Calculated properties

r²SCAN+rVV10 gives the reaction Ga(CH3)2* → GaCH3* + CH3(g) (desorption of a radical) at a surface As atom on otherwise clean AlAs(110) (1.36 nm² cell) a length of the Ga-C bond before it breaks of 1.96 Å.